Simulation summary

formula  symmetry  system  functional  remark  result
gas-phase dissociation GeCp(OH) → Ge(OH) + Cp  -  -  CCSD(T)//ωB97X-D3(BJ)  not checked against measurements  bond dissociation energy at 0 K 2.84 eV
SiO₂(101) (α-cristobalite, 4.9 single silanols/nm²)  -  band of the rock of SiH2 bonded to I and O (mixed with the twist of SiH2 bonded to I and O; skeletal bend at SiH2 bonded to I and O; one mode per cell) at the reacting site before the step O-SiH2I* + H2O → O-SiH2(OH)* + HI (earlier: SiH2I2 binds at O-H and loses I as HI), cell area 1.6 nm²  r2SCAN+rVV10  not checked against measurements  infrared intensity (per cell, field normal to the surface) 2.7 km/mol
SiMe3(OEt) adsorbed on TiN(111), with a full layer of O in the places of the next N  -  coverage 1.08 per nm², intact  r2SCAN+rVV10  an idealized termination; a bond of the surface opens  net Bader charge on the adsorbate 0.15 e; work function change on adsorption -2.65 eV
[Fe(C₃H₅NO₂S)(H₂O)₃]⁺ in aqueous solution  -  octahedral, sextet, ligand bound by 1 amine N, 1 carboxyl O and 1 thiol S; ligand, in any protonation state: L-cysteinate  ωB97M-V/SMD//B3LYP-D4 with no outer waters  a ligand is largely a radical, so the oxidation state is only formal  HOMO energy -8.915 eV; LUMO energy (may be a diffuse state) -1.688 eV; continuum solvation energy -398.6 kJ/mol; dipole moment (about the center of mass) 19.34 D
B2 Ti1  P6/mmm  W diffusion by exchange with a vacancy, on the Ti sublattice, in a pair with one Ti vacancy  PBEsol on r2SCAN geometries  not checked against measurements; activation energies built on it missed their lab check  migration barrier (within the (001) plane) 7.96 eV; upper bound on the migration barrier (in all three dimensions) 10.32 eV; top of the highest hop in which the guest moves (above the lowest guest-vacancy pair) 7.96 eV
gas-phase dissociative electron attachment e⁻ + Cu(OMe) → Cu + OCH3⁻  -  -  r2SCAN-D4//ωB97X-D3(BJ)  not checked against measurements  thermochemical threshold energy at 0 K 1.06 eV
amorphous Ga-Zn mixed oxide with a molar Ga-to-Zn ratio of 1:2  -  O atom (bonded to 2 Ga and 1 Zn; 3.85 Å from the defect) at an O vacancy (charge 0; the missing O was bonded to 1 Ga and 2 Zn; nearest metals Zn at 1.4 Å, Ga at 1.5 Å, Zn at 2.2 Å, Ga at 3.2 Å and Ga at 3.5 Å)  HSE06 on r2SCAN geometries  such values missed their lab check; a learned potential made the glass  quadrupole coupling C_Q of ¹⁷O 5.75 MHz
bare RuAl(110)  -  S atom (bonded to 2 O, and to 2 Ru of the surface) of intact adsorbed SO2, coverage 1.00 per nm²  r2SCAN+rVV10  -  shortest bond length S-O 1.45 Å; longest bond length S-O 1.57 Å; bond length S-Ru (to the surface) 2.24 Å; height above the adsorbate-free surface's top heavy atom 1.7 Å